First-principles data

When interstitial H near the interface of amorphous Al2O3 on amorphous SiO2 (2.5 Å into the amorphous Al2O3 from interface 2, bonded to 1 O at charge +1, bonded to 2 Al at charge -1) is calculated with HSE (remark: one site in one model; shallow levels aren't counted; its depth differs with its charge), the q(EF = E_VBM), a-Al2O3 is 1 e and the defect charge state with the Fermi level at the conduction band edge of amorphous Al2O3 is -1 e.